DFT (r2SCAN) gives Sr<sub>2</sub>Pd<sub>3</sub>ZnAs<sub>4</sub> (P-4m2, tetragonal) a quadrupole coupling size (Zn) of 0.168 MHz and a highest NQR line (Zn) of 0.050 MHz.